{"compound": "α-Li2O", "system": "(1 1 0) surface, 4.9-Å-thick slab", "method": "SCAN", "remark": "doubtful: it includes the strain energy of another functional's geometry", "surface energy [J/m2]": 1.15}
{"compound": "Cd3ZnS3Te", "space_group": "Cm", "system": "(0 1 0) surface, 8.3-Å-thick slab", "method": "LDA", "remark": "doubtful: it includes the strain energy of another functional's geometry", "surface energy [J/m2]": 0.38}